DFT results

Q: What does r²SCAN give for tetragonal AgRa2ReS5O in I4mm, #107?
A: The density of states within about 0.4 eV of the Fermi level is 0.617 states/eV per atom and the energy of mixing from AgRa2ReO6 and AgRa2ReS6 in the Fm-3m structure is -13.39 meV/atom.

Q: What does GGA-PBEsol give for the neutral N self-interstitial in Z-phase NbCrN (24-atom cell)?
A: The density of states within about 0.4 eV of the Fermi level is 0.449 states/eV per atom.